Computed values

crystal	symmetry	theory	remark	formation energy per atom [eV/atom]
MgLa2N2	I4/mmm	HSE06	doubtful: it includes the strain energy of another functional's geometry	-1.04